Calculated properties

1. La2NiAu in Pmc21: DFT (r2SCAN) states at Fermi level with spin-orbit coupling 0.91 per eV per atom
2. Ta3NpNa4N8 in R-3m, No. 166: DFT (r2SCAN) states at Fermi level with spin-orbit coupling 0.19 per eV per atom